First-principles data

compound; space group; functional; highest phonon energy ħω_max [meV]
Ta₂Co; No. 140; r2SCAN meta-GGA; 41